Computed values

In experiments on CO2 (dry ice, Pa-3), the density is 1.563 g/cm³. With PBE, we obtain for carbon dioxide in P6_222, #180 a ρ_calc of 2.948 g cm⁻³, an avg. NN distance rNN of 1.398 Å, an a of 4.291 Å, a unit-cell edge length c of 4.663 Å and a ⟨d⟩ from the C site to its 4 NNs of 1.398 Å.
With PBEsol, we obtain for wurtzite gallium antimonide in P6_3mc, #186 ([11-20] axis strained uniaxially by -1%) a total energy per atom referenced to zero strain of 0.783 meV per atom and a longitudinal stress in uniaxial tension (+) or compression (−) of -0.849 GPa.
With PET-OMat-S (machine-learned potential), we obtain for Hf3PtSi4 in Pm, #6 a Hill-averaged shear modulus GH of 49.56 GPa, an E_Hill of 132.5 GPa, a polycrystalline Poisson's ratio ν (Hill average) of 0.337, a polycrystalline longitudinal sound velocity of 4.418 km/s, a transverse acoustic velocity vT in polycrystalline form of 2.193 km/s and a Debye characteristic temperature from elastic data of 285.1 K.
Calculations on Ti3Mo3C4Si2 in P3m1 (+0.8% biaxial strain in the (0001) plane) with PBEsol yield a volume of 11.8 Å³ per atom.
Calculations on PbPtHfO4 in I4mm, #107 with HSE06@PBE yield a calculated band gap of 1.90 eV.
Calculations on MoSTe in R3m, #160 (-1.5% biaxial strain parallel to (0001)) with PBE+rVV10L yield a volume of 21.0 Å³ per atom.
With LDA, we obtain for In5Sb4Bi in R3m, #160 ([0001] axis strained uniaxially by +2.25%) a calculated band gap of 0.00 eV.
Calculations on Cd2Zn4S3Te3 in Cm with r2SCAN yield a volume of 25.7 Å³ per atom.